compound; system; method; remark; lattice thermal conductivity reduction at room temperature [%]; defect contribution to the thermal resistivity at room temperature [m K/kW]
4H-CSi; Mn in an interstitial position (Mn(i)), 4H polytype, charge +1, no free-carrier scattering, 1e20 defects/cm³, averaged over directions; r2SCAN + T-matrix and Boltzmann transport; "this method missed its lab check on dopants that give free carriers; the defect's scattering is probably a little low"; 49; 2.2